Computed values

Q: What does PBEsol give for tetragonal ScInN2 in No. 115?
A: The hole mass (harmonic mean over directions) is 1.098 m_e, the shear modulus (Hill average) is 44.05 GPa, the Young's modulus (Hill average) is 119.7 GPa, the elastic constant C11 is 232.5 GPa and the elastic constant C12 is 76.47 GPa.

Q: What does r²SCAN give for tetragonal HfNb2WO10 in No. 99 (remark: doubtful)?
A: The hole mass (harmonic mean over directions) is 0.599 m_e.

Task: estimate the PBEsol result for rhombohedral In2Al5As5P2 in No. 160.
Answer: hole mass (harmonic mean over directions) 0.209 m_e, shear modulus (Hill average) 36.57 GPa, Young's modulus (Hill average) 93.49 GPa, elastic constant C11 125.5 GPa and elastic constant C12 45.37 GPa

Task: estimate the LAK result for rhombohedral BaSrAsBr in No. 160 (remark: doubtful).
Answer: hole mass (harmonic mean over directions) 1.739 m_e

Q: What does r²SCAN give for Al2SnS in I-42d?
A: The hole mass (harmonic mean over directions) is 1.193 m_e.

Task: estimate the r²SCAN result for tetragonal RbNaSe in No. 129.
Answer: hole mass (harmonic mean over directions) 1.259 m_e

Task: estimate the r²SCAN result for orthorhombic magnesium orthogermanate (Mg2GeO4) in No. 70.
Answer: hole mass (harmonic mean over directions) 1.479 m_e and energy relative to the Fd-3m structure 136.7 meV/atom

Task: estimate the r²SCAN result for In3PAsSb in C2221 (remark: doubtful: the gap is so narrow that the bands may be inverted).
Answer: hole mass (harmonic mean over directions) 0.056 m_e